When electron carriers in monoclinic Au2AsP2 [C2/m] is calculated with HSE06 + spin-orbit coupling, the Seebeck coefficient at 300 K (doping 1e+18 per cm³) is -57 μV/K, the Seebeck coefficient at 300 K (doping 1e+19 per cm³) is -91 μV/K and the Seebeck coefficient at 300 K (doping 1e+20 per cm³) is -29 μV/K.
We ran r2SCAN on monoclinic Y2O3 (at 600 K) and found that its median free path (heat carriers) is 11 nm, its median speed (heat carriers) is 3.5 km/s and its median lifetime (heat carriers) is 2.9 ps.
We ran r2SCAN on monoclinic BaEr2Si3O10 [P21/m] and found that its electronic permittivity is 3.05, its ionic permittivity is 6.62, its refractive index is 1.75, its birefringence is 0.026, its reflectance below the gap is 0.074 and its electronic polarisability is 20.7 Å³ per formula unit.
We ran r2SCAN on monoclinic Zn3(BO3)(PO4) [Cm] and found that its mean on site force constant (Zn) is 158 N/m, its mean on site force constant (B) is 611 N/m, its mean on site force constant (P) is 1006 N/m and its mean on site force constant (O) is 338 N/m.
When Sn4(C2O4)(PO4)2 [P21/c] is calculated with r2SCAN, the nearest neighbours (C–O) is 1.25 Å, the nearest neighbours (P–O) is 1.53 Å and the nearest neighbours (Sn–O) is 2.08 Å.
When CaMgSi [Pnma] (at 600 K) is calculated with r2SCAN, the median free path (heat carriers) is 11 nm, the median speed (heat carriers) is 3.6 km/s and the median lifetime (heat carriers) is 2.9 ps.
We ran r2SCAN and r2SCAN+rVV10 on ZnInGaTeSe3 [P1] and found that its electronic permittivity is 7.26, its ionic permittivity is 3.17, its refractive index is 2.70, its birefringence is 0.047, its reflectance below the gap is 0.210 and its electronic polarisability is 30.7 Å³ per formula unit.
We ran r2SCAN on orthorhombic BiGa2OF7 [Imm2] (remark: signs depend on the cell's orientation) and found that its electrons' part of the Pockels coefficient (r33) is -0.06 pm/V, its electrons' part of the Pockels coefficient (r42) is 0.51 pm/V, its electrons' part of the Pockels coefficient (r13) is 0.59 pm/V, its electrons' part of the Pockels coefficient (r23) is 0.51 pm/V and its electrons' part of the Pockels coefficient (r51) is 0.56 pm/V.